Computed values

Zn2GeSiP4 in I-4 by r²SCAN+rVV10 → modulus of elasticity in shear 57 GPa, elastic modulus 142 GPa
Ag7Ir in Fm-3m by r2SCAN → calculated energy band gap 0.00 eV
BeSnP2 in I-42d, (111) surface by r2SCAN (remark: may be polar) → surface energy per unit area 1.12 J m-2
Ti5O2 in C2/c, (22-1) surface by r2SCAN → surface energy per unit area 2.03 J m-2
AgZnGaS3 in Cm by HSE06 → enthalpy of formation -0.73 eV atom⁻¹
Ta6Sr4O19 in I23, gap: HSE06, wavelength: 589, thickness: 500 by an independent-particle absorption spectrum (r²SCAN, shifted to HSE06's gap) → calculated absorption onset offset E_onset − E_g 0.74 eV, n at 589 nm 2.03, birefringence (λ = 589 nm) 0.000
GaPtBa in P2_13 by linear response in r²SCAN → electron-phonon interaction constant λ 0.56
La4HfN5 in C2/m by r2SCAN → variation of reflectance R with polarisation at 633 nm 3 points, ⟨ε_2^inter⟩ (λ = 800–2500 nm) 0.96, average 700–1350 nm optical absorption per particle volume for a small spherical nanoparticle in water 16.4 μm² per μm³, average 400–700 nm optical absorption per particle volume for a small spherical nanoparticle in water 8.3 μm² per μm³